At the r2SCAN+rVV10 level, Au1 Rb1 S1 Se1 (space group Pmc21) (remark: doubtful: it includes the strain energy of another functional's geometry) shows a ΔE_mix vs. P4/mbm RbAuS2 and P4/mbm RbAuSe2 of 3.519 meV atom⁻¹.